Calculated properties

Formula	Symmetry	Case	Theory	Remark	Result
breaking of the Zr-O bond in a cluster model of ZrO₂, ZrF₃-OZr(OH)₃, on reaction with HF₂⁻ in the aqueous phase	-	3 extra explicit H2O, [etchant] = 1 M, incoming ligand coordinates to the metal first	LC-ωPBE-D3(BJ)/SMD//B3LYP-D4	this method missed its lab check; includes the metal's uptake of water; the metal may hold too few waters; forms with a further bridge, which can be much lower, were left out	G(TS2) − G(separated reactants), Zr–F forming, Zr–O breaking, 25 °C -91.9 kJ/mol
adsorbed SiH₃CH₃ splitting into adsorbed CH₃ and adsorbed SiH₃ on the Si-terminated (111) facet of NiSi₂, precovered with 1.7 PF₃ nm⁻²	-	simulation cell of 1.15 nm² in the surface plane	r2SCAN+rVV10//rev-vdW-DF2	not checked against measurements; an adsorbed state may be short-lived	energy of reaction with all species adsorbed separately -1.10 eV
non-crystalline In-Zn oxide of metal composition In:Zn = 2:1	-	Zn atom (bonded to 5 O; to 4 O without the defect; 2.88 Å from the defect) at interstitial H (charge -1; as a hydroxyl; nearest metals Zn at 2.4 Å, Zn at 2.7 Å, Zn at 2.7 Å, In at 2.8 Å and In at 2.9 Å)	HSE06 on r2SCAN geometries	such values missed their lab check; a learned potential made the glass; it may ionize in a larger cell; metals trap two of the electrons, and in HSE06 such forms are almost never as stable as charge +1; includes a lasting rearrangement of the glass	⁶⁷Zn C_Q 17.6 MHz
isolated Mg adatom at the A-type step (square microfacet) of Re(0001)	-	-	r2SCAN+rVV10	-	nearest-neighbor Re distance at the step foot 2.85 Å; Bader charge at the step's foot 1.38 e; Hirshfeld local magnetic moment magnitude at the bottom of the step 0.00 μB
IrF₆ adsorbed on the H-precovered (7.8 nm⁻²), Al/Ir-terminated IrAl(110) surface	-	simulation cell of 1.02 nm² in the surface plane	rev-vdW-DF2	this method missed its lab check on clean surfaces; the layer rearranges into a higher form than its reference, and a lower one may exist; an adsorbed state may be short-lived	adsorption energy (negative values indicate binding) -4.27 eV
clean Ir(111) surface	-	band of the Ir-C stretch of CH3 bonded to Al and Ir (one mode per cell) at the reacting site before the step Cl* + AlMe2* → AlMe2Cl (earlier: AlMe2Cl monomer dissociates at its bond to Cl), lateral cell size 1.0 nm²	r2SCAN+rVV10	not checked against measurements	IIR per cell (E ⊥ surface) 0.7 km/mol
monoclinic ZrO2	P21/c	Se on O's site, on the O site with 3 Zr neighbours at a mean 2.09 Å, net spin 1 μB at charge +1 and 0 μB at charge 0	HISS	it has rearranged away from the named sites; one charge is never the lowest (negative U); such barriers missed their lab check, and real ones can be far lower	Eb (Marcus), electron capture, q = +1 1.21 eV
SiO2 on Si(001) (model 2)	-	Si dangling bond (backed by three Si, a model of the Pb1 centre) near the interface, 1.1 Å into the Si from interface 2, total charge 0, reaction: Si• + HF → Si-F + H	HSE06 + transition-state theory with a kT/h prefactor	one path at one site in one model; the released atom ends up bonded, not free; an end point may not be fully relaxed; not checked against measurements	log10 kf (kf in s⁻¹, ZPE-corrected) at 125 °C -1.4; log10 kf (kf in s⁻¹, ZPE-corrected) at 400 °C 4.7
α-cristobalite SiO2(101) with 4.9 single silanols per nm²	-	reaction O-Fe(C5H5)* + H2S → O-Fe(SH)* + CpH (co-reactant's ligand exchange; following O-H* + FeCp2 → O-Fe(C5H5)* + CpH; the grafted Fe is bonded to one O and one OH of the surface), 1.63 nm² cell	transition-state theory on ωB97M-V//r2SCAN+rVV10	r2SCAN+rVV10 missed its lab check on barriers	common logarithm of the barrier-crossing frequency per free site, in s⁻¹, from the gas at 1 Torr and 100 °C -1.8; common logarithm of the barrier-crossing frequency per free site, in s⁻¹, from the gas at 1 Torr and 200 °C -1.0; common logarithm of the barrier-crossing frequency per free site, in s⁻¹, from the gas at 1 Torr and 300 °C -0.4; common logarithm of the barrier-crossing frequency per free site, in s⁻¹, from the gas at 1 Torr and 400 °C 0.0; log10 of the rate constant in s⁻¹ from the adsorbed state at 100 °C 2.7; log10 of the rate constant in s⁻¹ from the adsorbed state at 200 °C 4.7
NH₂NH* on Br-precovered Mo(321), 6.3 Br nm⁻²	-	simulation cell of 1.11 nm² in the surface plane	RPBE//rev-vdW-DF2	the same calculation in rev-vdW-DF2 missed its lab check on clean surfaces	formation energy referenced to gas-phase NH₃ and H₂ 1.31 eV; coverage-induced change in adsorption energy from the clean surface (positive if weaker) 0.78 eV
a-HfO₂/a-Al₂O₃ stack	-	O atom (bonded to 1 Al at 1.80 Å and 2 Hf at 2.08 to 2.24 Å; 2.4 Å from the defect's centre; 0.8 Å into the amorphous HfO2 from the interface) at interstitial H (charge -1; 0.2 Å into the amorphous HfO2 from the interface) in a stack	HSE06 ΔSCF	atoms' shifts narrowly missed their lab check; one small model of the interface; includes a wider rearrangement of the stack	O 1s CLS vs. mean BE inside defect-free a-HfO₂ 0.02 eV
ScAl	Pm-3m	Ga on Al's site, rich limits set by the pure elements or spontaneous vacancies, ignoring other compounds	RPBE on r2SCAN geometries	not checked against measurements	dissolution energy of Ga from bulk Ga (Sc-rich) -1.08 eV; dissolution energy of Ga from bulk Ga (Al-rich) -0.22 eV
clean Pd(111) surface	-	C atom (bonded to H, 2 C and Hf; one of 5 alike) of intact adsorbed HfCp(NMe2)3, coverage 0.95 × 10¹⁴ cm⁻²	PBEsol ΔSCF on r2SCAN+rVV10 geometries	its lab check passed, but had no case like this; the hole is probably overscreened in this small cell; a charge-transfer final state, so the main line may lie higher	C 1s binding energy (referenced to the Fermi level, calibrated to one measured line) 285.09 eV
wurtzite GaN	-	fluorine-phosphorus pair (F_N–P_N), charge +1, spin 1/2, about C1 symmetry, nucleus: Ga with 4 N at 1.93 to 1.95 Å, 5.17 Å from the atom with the most spin	PBEsol on HSE06 geometries	this charge is never the stable one	spin density integrated over the atom's Voronoi cell 0.008 electrons
single Pb atom on freestanding monolayer 1H-MoTe₂ with an O_Te substitutional defect in the upper face	-	landing site when arriving from above	r2SCAN+rVV10	this method missed its lab check	z (mid-plane of the sheet = 0) 3.17 Å
hexagonal La₂O₃	P3̄m1	antimony substituting for lanthanum, overall spin moment 1 μB when the defect charge is -1, 0 μB when it is -2, metastable arrangement when it is -1	HISS	one charge is never the lowest (negative U); this method missed its lab check	transition level ε(1-/2-) measured from the VBM 3.77 eV; transition level ε(1-/2-) measured down from the CBM 2.12 eV